Computed values

| Compound | Space group | System | Method | Smallest-magnitude principal component of the carbon-13 HFC tensor [MHz] | ¹³C hyperfine tensor eigenvalue with the second-largest absolute value [MHz] | Principal ¹³C hyperfine coupling constant of largest magnitude [MHz] | Part of the ¹³C hyperfine constant a_iso due to core-electron spin polarization [MHz] |
|---|---|---|---|---|---|---|---|
| 4H-SiC | P63mc, #186 | point defect Cr_Si, 4H polytype, charge 0, spin 1, on the quasi-cubic site of Si, about C3v symmetry, nucleus: C with 4 Si at 1.89 to 1.90 Å, 3.11 Å from the atom with the most spin | hybrid DFT (HSE06) | 1.26 | -1.45 | -1.45 | 0.44 |